Computed values

At the SevenNet-l3i5 (machine-learned potential) level, ScRuFe2O6 (R3) shows a lowest optical phonon at the zone centre (negative if imaginary) of 134.9 cm⁻¹.
According to rSCAN, GaB3P4 (P-43m) has a formation energy of -0.27 eV/atom.
At the r2SCAN meta-GGA level, Zr3Au4 (R-3) shows a density of 12.86 g/cm³, a mean distance to the nearest neighbour of 2.797 Å, a lattice constant a of 12.86 Å, a lattice constant c of 5.746 Å and a mean distance from the Zr site to its 10 nearest neighbours of 2.985 Å.
According to PET-OMat-S (machine-learned potential), Ti2NbHfSi4 (Pmmm) has a volume of 15.9 Å³/atom.
At the PBE+D4 level, RbCdF3 (Pm-3m) (at the lattice parameters of CsCdF3) shows a lowest optical phonon at the zone centre (negative if imaginary) of 50.79 cm⁻¹, a mean electronic relative permittivity of 2.380, a long-wavelength refractive index (mean over directions) of 1.543 and a birefringence (extraordinary less ordinary index) of 0.000.
At the PET-OMat-S (machine-learned potential) level, Ba2TiMnO6 (P4/mmm) (remark: not the ground state; without LO-TO splitting) shows a highest zone-center phonon of 571 cm-1.
According to SevenNet-l3i5 (machine-learned potential), BaSrPbSnO6 (I-4) has a lowest optical phonon at the zone centre (negative if imaginary) of -83.27 cm⁻¹.
According to r2SCAN meta-GGA, MoSi2C3 (P3m1) has a formation energy of 0.04 eV/atom.
At the r2SCAN meta-GGA level, ordered Cd0.5Hg0.5S0.5Te0.5 (Pmm2) ((001) in-plane biaxial strain of -1%) shows a longest distance from Cd to its first shell of neighbours of 2.807 Å and a strain normal to the (001) plane of 1.474 %.
According to MACE-MPA-0 (machine-learned potential), Ga5AlP5As (Cm) (at 1.5 GPa) has a volume of 20.8 Å³/atom.
At the DFT-LDA level, antifluorite Ca2Ge shows a shear modulus (Hill average) of 25.77 GPa, a Young's modulus (Hill average) of 63.57 GPa, an elastic constant C11 of 87.54 GPa, an elastic constant C12 of 15.88 GPa and an elastic constant C44 of 20.61 GPa.
According to DFT (PBEsol), BaSc2HfO6 (I-42m) has a formation energy of -3.29 eV/atom.